Computed values

Formula & Method & Remark & Result \\
\hline
one Se atom on free-standing monolayer h-BN with a four-atom hole (one N and its three neighbours) & HSE06-D3(BJ) on r2SCAN+rVV10 geometries & barely checked against measurements; bonds of the sheet break open & ΔE_trap at the deepest site (relative to a pristine-sheet adatom, negative if trapped) -5.58 eV \\
Se/1H-WS2 (one Se atom, free-standing monolayer, one top-side V_S) & RPBE-D3(0) on r2SCAN+rVV10 geometries & barely checked against measurements & ΔE_trap at the deepest site (relative to a pristine-sheet adatom, negative if trapped) -3.58 eV \\
S/V_C-graphene (one S atom, single vacancy, free-standing sheet) & HSE06-D3(BJ) on r2SCAN+rVV10 geometries & barely checked against measurements & ΔE_trap at the deepest site (relative to a pristine-sheet adatom, negative if trapped) -6.96 eV \\
Br/1H-WS2 (one Br atom, free-standing monolayer, one top-side V_S) & rev-vdW-DF2 on r2SCAN+rVV10 geometries & barely checked against measurements & ΔE_trap at the deepest site (relative to a pristine-sheet adatom, negative if trapped) -1.50 eV \\
one Cl atom on free-standing graphene with a six-atom hole (one ring) whose 6 rim atoms each carry one H & rev-vdW-DF2 on r2SCAN+rVV10 geometries & r2SCAN+rVV10 missed the one such barrier measured; partly strain, at r2SCAN+rVV10's lattice constant & saddle-point energy for passage through the sheet, relative to the pristine-sheet adatom 0.88 eV \\
one W atom adsorbed on a freestanding 1H-MoS2 monolayer bearing one upper-surface V_S, at 6% biaxial tension & rev-vdW-DF2 on r2SCAN+rVV10 geometries & the same calculation in r2SCAN+rVV10 missed its lab check & saddle-point energy for permeation through the sheet, relative to an adatom on the pristine sheet 0.41 eV \\